{"compound": "CaIr2GaAs", "space_group": "P4/nmm, #129", "method": "DFT-r2SCAN", "ωp [eV]": 4.38, "root-mean-square Fermi velocity [×10⁵ m/s]": 6.08, "electrical resistivity times electron MFP [×10⁻¹⁶ Ω m²]": 16.2, "ħω_p,min [eV]": 4.09, "maximum plasma frequency [eV]": 4.51, "ρλ product along the best axis [×10⁻¹⁶ Ω m²]": 14.6}
{"compound": "Fe3Co3Ga2", "space_group": "Pmmm", "method": "DFT-r2SCAN", "elastic stiffness C44 [GPa]": 146, "elastic stiffness C55 [GPa]": 149, "elastic stiffness C66 [GPa]": 41.0}
{"compound": "BaZn3Al2", "space_group": "Cmcm", "method": "DFT-r2SCAN", "remark": "metallic, and in good metals electrons carry most of the heat", "bulk/shear modulus ratio": 2.04, "longitudinal elastic wave velocity (vl) [km s⁻¹]": 4.22, "speed of sound (transverse waves) [km s⁻¹]": 2.30, "Debye sound velocity vD [km s⁻¹]": 2.56, "characteristic Debye temperature Θ [K]": 279, "minimum lattice thermal conductivity κ_min [W m⁻¹ K⁻¹]": 0.65}
{"compound": "Rb2LaHgF8", "space_group": "P-1, #2", "method": "DFT-r2SCAN", "4p orbital population per Rb atom (occupied states)": 6.0, "DOS-weighted average of E − E_VBM over occupied Rb 4p states [eV]": -7.06, "5d orbital population per La atom (occupied states)": 0.9, "DOS-weighted average of E − E_VBM over occupied La 5d states [eV]": -2.03, "4f orbital population per La atom (occupied states)": 0.2, "DOS-weighted average of E − E_VBM over occupied La 4f states [eV]": -1.11}
{"compound": "TbV4Fe8", "space_group": "I4/mmm, #139", "method": "DFT-r2SCAN", "closest Fe–Fe contact distance [Å]": 2.37, "closest V–V contact distance [Å]": 2.45, "shortest Tb–Fe bond length [Å]": 3.08}
{"compound": "Fe2RhIr3", "space_group": "Cmcm", "method": "DFT-r2SCAN", "magnetization M [μB per atom]": 0.00}
{"compound": "AgBiSnS4", "space_group": "Imma, #74", "method": "r2SCAN+rVV10", "electron DOS mass mde [mₑ]": 0.32, "electron effective density of states (Nc) at 300 K [cm^-3]": 4.5e+18, "energy separation between the two lowest conduction bands [eV]": 0.06, "hole mass [mₑ]": 1.4, "DOS effective mass m*_DOS (holes) [mₑ]": 2.5, "valence band effective density of states Nv at 300 K [cm^-3]": 9.9e+19}
{"compound": "AgTaO3", "space_group": "R-3", "method": "DFT-r2SCAN", "effective mass of electrons [mₑ]": 0.88}
{"compound": "ordered TaW2.5Mo2.5", "space_group": "C2/m, #12", "method": "DFT-r2SCAN", "ωp [eV]": 6.35, "root-mean-square Fermi velocity [×10⁵ m/s]": 7.94, "electrical resistivity times electron MFP [×10⁻¹⁶ Ω m²]": 10.4, "ħω_p,min [eV]": 6.03, "maximum plasma frequency [eV]": 6.61, "ρλ product along the best axis [×10⁻¹⁶ Ω m²]": 9.60}
{"compound": "Sr3NiNb2O9", "space_group": "P-3m1, #164", "method": "r2SCAN+U", "G-modulus [GPa]": 86.0, "Young modulus [GPa]": 219, "Poisson's ratio": 0.27, "density ρ [g cm⁻³]": 5.64, "bulk modulus under hydrostatic loading [GPa]": 159, "universal elastic anisotropy index": 0.00}
{"compound": "Sr8Sb5S", "space_group": "I-4, #82", "method": "r2SCAN+rVV10", "remark": "metallic, and in good metals electrons carry most of the heat", "bulk/shear modulus ratio": 1.97, "longitudinal elastic wave velocity (vl) [km s⁻¹]": 3.55, "speed of sound (transverse waves) [km s⁻¹]": 1.96, "Debye sound velocity vD [km s⁻¹]": 2.18, "characteristic Debye temperature Θ [K]": 200, "minimum lattice thermal conductivity κ_min [W m⁻¹ K⁻¹]": 0.40}
{"compound": "ZrTi4S8", "space_group": "R-3m, #166", "method": "DFT-r2SCAN", "magnetization M [μB per atom]": 0.06}